Within PBEsol, trigonal CsKSeS in P3m1 (remark: doubtful: two programs disagree under PBEsol) is found to have a harmonic mean of the directional hole effective masses of 2.559 m_e.